Calculated properties

Calculations on theta-Al₂O₃ (space group C2/m) (element: Al) with r2SCAN-L yield an average ²⁷Al isotropic shielding of 554 ppm and a spread of aluminum-27 magnetic shielding constants over Al sites of 71 ppm.